At the PBE+D3(BJ) level, a sheet of CdZnCl4 (space group C2/m) (2 layers) shows a calculated electronic band gap of 3.90 eV.

According to PBE+D4, a P_S center in ordered In0.75Ga0.25Se0.75S0.25 (space group P3m1, #156) (1 in every 4 substituted) (remark: doubtful: the moment doesn't fit the electron count, so bands are partly filled on this k-mesh) has a net spin magnetisation per cell of 0.553 Bohr magnetons and a largest on-site spin moment of 0.136 Bohr magnetons.

At the PBEsol level, the (11-20) facet of CSi7 (space group P3m1, #156) (7.3 Å thick film) shows an average distance from each atom to its closest neighbor of 2.148 angstrom, a vertical distance between the film's topmost and bottommost nuclei of 6.423 angstrom and a minimum interatomic distance of 1.802 angstrom.

According to PBE, a freestanding sheet of Sc2F3Br3 (remark: doubtful) has an E_vac − E_VBM of 6.25 eV.

According to MS2, ordered Al0.5In0.5GaO3 (space group P-3m1, #164) (remark: doubtful: it includes the strain energy of another functional's geometry) has a mixing energy relative to InGaO3 and AlGaO3 in the P63/mmc structure of 25.05 meV atom⁻¹.

At the HSE06@PBE level, a sheet of Hf3SSe5 (space group R3) (1 layer) shows an E_vac − E_VBM of 6.12 eV.

According to HSE06, a freestanding sheet of hafnium tin sulfide HfSnS4 has an E_vac − E_VBM of 7.16 eV.

According to PBEsol, a neutral V_O center (site 2 of 3) in silica (space group Ima2, #46) (36-atom supercell) has a mean outward displacement of first-shell atoms from the defect site of -0.308 angstrom and a maximum atomic displacement in the host lattice of 0.388 angstrom.

According to PET-MAD-S 1.6 (machine-learned potential), ordered BaSe1.5S0.5 (space group P1, #1) has a cell volume per atom of 32.7 Å³ per atom.

According to PBE, a Te_Se center in ordered CdS0.5Se0.5 (space group R-3m, #166) (1 in every 7 substituted) has a mean density of states in a window of roughly ±0.4 eV centred on EF of 0.138 states/eV per atom.

According to PBE, the (010) facet of intermetallic Ni3AgZn4 (space group Cmmm, #65) (6.0 Å thick film) (remark: doubtful: it includes the strain energy of another functional's geometry) has a surface energy γ of 1.64 J/m^2.

According to PBE, the (11-20) facet of ordered AlAs0.5Sb0.5 (space group R3m, #160) (10.5 Å thick film) has a calculated smallest valence-to-conduction band gap at the same k-point of 0.990 eV.